Computed values

| formula | case | functional | remark | result |
|---|---|---|---|---|
| α-cristobalite-type SiO2(101) with a surface chlorine concentration of 4.9 × 10¹⁸ atoms m⁻² | O atom (in O3; bonded to O, and to Cl of the surface) of reacted O3 (turned into ClO3 (with Cl from the slab, on Si)), at a coverage of 0.61/nm² | HSE06 ΔSCF on r2SCAN+rVV10 geometries | its lab check passed, but had no case like this; other products may be lower; less sure, as electrons probably drifted into a level that the hole pulls down | O 1s core-level binding energy (CLBE, from the surface's pre-adsorption vacuum level, aligned to one measured peak) 541.35 eV; ΔBE(O 1s) vs. the substrate peak 2.93 eV |
| HfO2(001) (monoclinic, fluorinated, bridging F: 7.6 nm⁻²) | O atom (bonded to C, and to Hf of the surface; accepting an H bond from O) of intact adsorbed hexafluoroacetylacetone (enol), at a coverage of 0.95/nm² | HSE06 ΔSCF on r2SCAN+rVV10 geometries | its lab check passed, but had no case like this; one of several forms of this termination; the surface is metastable, as it has a lower form; at best metastable, as a reacted form is lower | O 1s core-level binding energy (CLBE, from the surface's pre-adsorption vacuum level, aligned to one measured peak) 537.27 eV; ΔBE(O 1s) vs. the substrate peak 0.79 eV |
| β-Si3N4(0001) (6.0 NH2/nm², 6.0 NH/nm²) | O atom (in C2CoNO3; bonded to C; one of 2 alike) of the adsorbed product of the step Co(CO)3(NO) → Co(CO)2(NO)* + CO, at a coverage of 0.67/nm² | PBEsol ΔSCF on r2SCAN+rVV10 geometries | its lab check passed, but had no case like this; the product may have lower forms; less sure, as electrons probably drifted into a level that the hole pulls down | O 1s core-level binding energy (CLBE, from the surface's pre-adsorption vacuum level, aligned to one measured peak) 537.27 eV |
| hydroxylated m-ZrO2(001) at a bridging OH coverage of 7.5 nm⁻² | O atom (in C4H10AlO; bonded to C and Al, and to Zr of the surface) of the adsorbed product of the step O-H* + AlMe2(OiPr) → O-AlMe(OiPr)* + CH4, at a coverage of 0.93/nm² | PBEsol ΔSCF on r2SCAN+rVV10 geometries | its lab check passed, but had no case like this; the product may have lower forms | O 1s core-level binding energy (CLBE, from the surface's pre-adsorption vacuum level, aligned to one measured peak) 536.14 eV; ΔBE(O 1s) vs. the substrate peak 1.00 eV |
| clean hexagonal La2O3(0001) | surface O atom (bonded to 3 La, and to Ru of the adsorbate; 0.1 Å above the adsorbate-free surface's top heavy atom) beside intact adsorbed RuO4, at a coverage of 0.83/nm² | HSE06 ΔSCF on r2SCAN+rVV10 geometries | its lab check passed, but had no case like this; a little less sure, as it converged slowly | O 1s core-level binding energy (CLBE, from the surface's pre-adsorption vacuum level, aligned to one measured peak) 533.57 eV |
| clean Mo(110) | O atom (bonded to H and C, and to Mo of the surface) of intact adsorbed 2,2,6,6-tetramethyl-3,5-heptanedione (enol), at a coverage of 0.65/nm² | PBEsol ΔSCF on r2SCAN+rVV10 geometries | its lab check passed, but had no case like this | binding energy of the O 1s photoemission line (zero at the Fermi level, calibrated using one measured line) 533.62 eV |
| fluorinated wurtzite ZnO(10-10) with 11.9 F per nm² | surface O atom (bonded to Zn, and to W of the adsorbate; 0.2 Å above the adsorbate-free surface's top heavy atom) beside reacted WF6 (split into F5W (on O and Zn) and F (on Zn)), at a coverage of 0.75/nm² | r2SCAN ΔSCF on r2SCAN+rVV10 geometries | its lab check passed, but had no case like this; the surface is metastable, as it has a lower form; other products may be lower; less sure, as electrons probably drifted into a level that the hole pulls down | O 1s core-level binding energy (CLBE, from the surface's pre-adsorption vacuum level, aligned to one measured peak) 538.72 eV; ΔBE(O 1s) vs. the substrate peak 1.54 eV; ΔBE_final(O 1s) vs. substrate peak 0.52 eV |
| amorphous Al2O3 film with W(110) top and bottom electrodes and 6.2 × 10¹⁴ cm⁻² of extra oxygen | O atom (bonded to 2 Al at 1.77 to 1.87 Å and 1 W at 2.53 Å; bonded to the added W; 4.6 Å into the amorphous Al2O3 from the electrode's outer plane) at W on Al's site (2.4 Å into the amorphous Al2O3 from the electrode's outer plane) in a stack | r2SCAN ΔSCF | atoms' shifts narrowly missed their lab check; one small model of the interface; the stack has a lower, rebuilt form; includes a wider rearrangement of the stack; the oxide's binding energies are probably too high | O 1s CEBE (zero at EF, scale calibrated to one measured line) 529.93 eV |
| amorphous HfO2 between TiN(001) electrodes | O atom (bonded to 2 Hf at 1.90 to 1.97 Å with an angle of 132°; 2.3 Å from the defect's centre; 2.3 Å into the amorphous HfO2 from the electrode's outer plane) at a Ti vacancy (in the electrode's outer plane) in a stack | LAK ΔSCF on r2SCAN geometries | atoms' shifts narrowly missed their lab check; one small model of the interface; the stack has a lower, rebuilt form; the oxide's binding energies are probably too high | O 1s CEBE (zero at EF, scale calibrated to one measured line) 530.12 eV |
| a-InGaZnO4 functionalized with OH at 6.9 groups/nm² | O atom (in C2H7O3Sn; bonded to C and Sn, and to Zn of the surface; accepting an H bond from O) of the adsorbed product of the step O-Sn(OMe)3* + H2O → O-Sn(OH)(OMe)2* + MeOH (earlier: Sn(OMe)4 monomer binds at O-H and loses OMe as MeOH), at a coverage of 0.86/nm² | PBEsol ΔSCF on r2SCAN+rVV10 geometries | its lab check passed, but had no case like this; one small patch, and a learned potential made the glass; the surface is metastable, as it has a lower form; the product may have lower forms | O 1s core-level binding energy (CLBE, from the surface's pre-adsorption vacuum level, aligned to one measured peak) 536.65 eV; ΔBE(O 1s) vs. the substrate peak 2.01 eV |
| fully oxygen-covered TiN(111), with the O adatoms extending the N sublattice and a third of them carrying H | surface O atom (bonded to 3 Ti, and to In of the adsorbate; level with the adsorbate-free surface's top heavy atom; one of 2 alike) beside the adsorbed product of the step O-H* + InMe3 → O-InMe2* + CH4, at a coverage of 1.08/nm² | r2SCAN ΔSCF on r2SCAN+rVV10 geometries | its lab check passed, but had no case like this; an idealized termination; the product may have lower forms | binding energy of the O 1s photoemission line (zero at the Fermi level, calibrated using one measured line) 530.56 eV |
| clean amorphous Al2O3 surface | surface O atom (bonded to H and 2 Al; donating an H bond to O; 0.2 Å below the adsorbate-free surface's top heavy atom) beside reacted MeOH (split into CH3O (on Al) and H (on O)), at a coverage of 0.90/nm² | PBEsol ΔSCF on r2SCAN+rVV10 geometries | one small patch, and a learned potential made the glass; other products may be lower | O 1s core-level binding energy (CLBE, from the surface's pre-adsorption vacuum level, aligned to one measured peak) 537.63 eV; ΔBE(O 1s) vs. the substrate peak 0.74 eV |
| hydroxylated β-Ga2O3(010), with 5.8 terminal OH and 5.8 bridging OH per nm² | surface O atom (bonded to 2 H and Ga; donating an H bond to Cl; 0.2 Å below the adsorbate-free surface's top heavy atom) beside reacted HCl (split into Cl (on Ga) and H (on O)), coverage 0.73 per nm² | r2SCAN ΔSCF on r2SCAN+rVV10 geometries | its lab check passed, but had no case like this; other products may be lower | O 1s core-level binding energy (CLBE, from the surface's pre-adsorption vacuum level, aligned to one measured peak) 539.44 eV; ΔBE(O 1s) vs. the substrate peak 3.70 eV; initial-state part of BE(O 1s) − BE(substrate O 1s) 2.14 eV; ΔBE_final(O 1s) vs. substrate peak 1.56 eV |
| anatase TiO2(001) hydroxylated to 4.7 terminal OH groups/nm² | O atom (in C6H18N3O3Ti; bonded to 2 O) of the adsorbed product of the step O-Ti(NMe2)3* + O3 → O-Ti(NMe2)2(NMeCH2-OOOH)* (earlier: Ti(NMe2)4 binds at O-H and loses NMe2 as HNMe2), at a coverage of 0.78/nm² | r2SCAN ΔSCF on r2SCAN+rVV10 geometries | its lab check passed, but had no case like this; the real surface's full reconstruction is left out; the product may have lower forms; less sure, as electrons probably drifted into a level that the hole pulls down | O 1s core-level binding energy (CLBE, from the surface's pre-adsorption vacuum level, aligned to one measured peak) 540.11 eV; ΔBE(O 1s) vs. the substrate peak 4.46 eV; ΔBE_final(O 1s) vs. substrate peak 1.25 eV |